Computed values

NiPt3Se4 (space group Fmmm, No. 69) by r²SCAN -> near-Fermi-level density of states (DOS, window half-width ≈ 0.2 eV) 0.272 states/eV per atom
Ag5Au2 (space group C2/m, No. 12), -2% biaxial strain in the (100) plane by r²SCAN -> near-Fermi-level density of states (DOS, window half-width ≈ 0.2 eV) 0.253 states/eV per atom, E_strained − E_unstrained 5.716 meV atom⁻¹, average in-plane stress (tensile positive) -2.561 GPa
Ti5Zn2Al (space group I4/mmm, No. 139) by BEEF-vdW -> near-Fermi-level density of states (DOS, window half-width ≈ 0.2 eV) 1.087 states/eV per atom
Au3Sn (space group I4/mmm, No. 139) by GGA-PBEsol -> near-Fermi-level density of states (DOS, window half-width ≈ 0.2 eV) 0.273 states/eV per atom, Fermi velocity averaged over the Fermi surface 8.834 10⁵ m/s